{"compound": "orthorhombic ZrSnO4 (zirconium tin oxide)", "space_group": "P212121, No. 19", "method": "HSE06 hybrid DFT", "remark": "doubtful: it includes the strain energy of another functional's geometry", "mixing enthalpy with respect to Pbca ZrO2 and Pbca SnO2 [meV/atom]": 14.67}
{"compound": "tetragonal V-Pd compound V2Pd", "space_group": "P4/nmm, No. 129", "system": "pressure: 2 GPa", "method": "r²SCAN+rVV10+SOC", "average volume per atom [Å³/atom]": 14}